DFT results

At the HSE06 with spin–orbit coupling level, holes in orthorhombic Ca₂Si shows a maximum PF/τ at 300 K of 5.0 ×10¹⁰ W/(m K² s), a maximum PF/τ at 600 K of 11 ×10¹⁰ W/(m K² s) and a maximum PF/τ at 900 K of 17 ×10¹⁰ W/(m K² s).

At the r2SCAN with spin–orbit coupling level, AgI₂Tl (space group I4/mcm) shows a thermopower of the undoped material at 900 K assuming DOS-proportional scattering of -834 μV/K.

At the HSE06 level, Rb2TiF6 (space group P63mc) shows an optical permittivity ε_opt of 2.14, an optical index n of 1.46, a birefringence δ of 0.014, a R (below Eg) of 0.035 and an optical polarizability of 9.83 Å³ per formula unit.

According to r2SCAN+rVV10, As₄CdIn₂Sn (space group I4̄2m) has an average linear CTE at 1000 K of 5.4 ppm/K and an average linear CTE at 1300 K of 5.5 ppm/K.

At the HSE06 level, the Rh 3d5/2 core level of CaIn₃MgRh (space group Pmma) shows a binding energy below the Fermi energy of 304.61 eV.

According to r2SCAN, CuGeLa₃S₇ (space group P6₃) has a specific heat cv at 298 K of 0.353 J/(g K).

According to r2SCAN, As₂O₉Zr₂ (space group C2/m) has a ΔE_hull of 0.0 meV atom⁻¹, a cohesive energy (E_coh) of 5.74 eV per atom and a ρ_calc of 4.25 g/cm³.

At the r2SCAN level, Ca₂P₂Zn (space group Cmc2₁) (for T = 600 K) shows a lattice thermal conductivity κL of an individual 100 nm crystallite along the a axis of 1.8 W/m-K, a single-grain lattice thermal conductivity κl (b axis, 100 nm grain) of 0.90 W/m-K and a lattice contribution to the thermal conductivity along c within one grain of size 100 nm of 1.2 W/m-K.

According to r2SCAN with spin–orbit coupling, BaRh₂Si₉ (space group C2/c) (remark: The undoped crystal's own electrons and holes change the coefficient by 10 μV/K or more up to 10¹⁹ per cm³ at 300 K, up to 10²⁰ at 600 K and up to 10²⁰ at 900 K, and the second set's often at heavier doping and lower temperature too. Those values hang on the gap, and on giving electrons and holes the same relaxation time. HSE06 gives these bands a gap of 0.33 eV) has an undoped electrical conductivity normalised by relaxation time τ (third principal axis, 300 K) of 0.088 ×10¹⁸ per Ω m s, an undoped electrical conductivity normalised by relaxation time τ (third principal axis, 600 K) of 0.95 ×10¹⁸ per Ω m s and an undoped electrical conductivity normalised by relaxation time τ (third principal axis, 900 K) of 2.9 ×10¹⁸ per Ω m s.

According to r2SCAN with spin–orbit coupling, electron transport in GaS₃Si (space group P3̄1m) has a thermoelectric power at 900 K and a carrier density of 1e+18 cm⁻³ of -692 μV/K, a thermoelectric power at 900 K and a carrier density of 1e+19 cm⁻³ of -494 μV/K, a thermoelectric power at 900 K and a carrier density of 1e+20 cm⁻³ of -299 μV/K and a thermoelectric power at 900 K and a carrier density of 1e+21 cm⁻³ of -126 μV/K.

At the r2SCAN level, Ba2Cu2HfS5 (space group C2/m) shows an average LO phonon energy of 24 meV.

At the r2SCAN level, ordered Mg₀.₈Cd₀.₂S (space group P3m1) shows a Kurtz–Perry effective second-harmonic generation coefficient dKP of 1.55 pm/V, a largest nonlinear optical coefficient d with fundamental and second harmonic polarised in the same direction of 2.32 pm/V and a Miller δ of 0.055 pm/V.

According to r2SCAN, FeSi-type RuSi has a mean onsite force constant of the ruthenium atoms of 305 N/m and a mean onsite force constant of the silicon atoms of 195 N/m.

According to HSE06 with spin–orbit coupling, holes in Mg2ZnP2 (space group P3m1) has a thermoelectric power at 900 K and a carrier density of 1e+18 cm⁻³ of 658 μV/K, a thermoelectric power at 900 K and a carrier density of 1e+19 cm⁻³ of 461 μV/K, a thermoelectric power at 900 K and a carrier density of 1e+20 cm⁻³ of 275 μV/K and a thermoelectric power at 900 K and a carrier density of 1e+21 cm⁻³ of 130 μV/K.

At the r2SCAN level, Ga₂SSi (space group I4̄2d) (for T = 600 K) shows a 50% quantile of the κL-weighted phonon frequency distribution for a 100 nm grain size of 64 1/cm and a 90% quantile of the κL-weighted phonon frequency distribution for a 100 nm grain size of 128 1/cm.

According to r2SCAN, O₆RhRuSr (space group P312) (for T = 300 K) has a 50% quantile of the κL-weighted phonon frequency distribution for a 100 nm grain size of 78 1/cm and a 90% quantile of the κL-weighted phonon frequency distribution for a 100 nm grain size of 272 1/cm.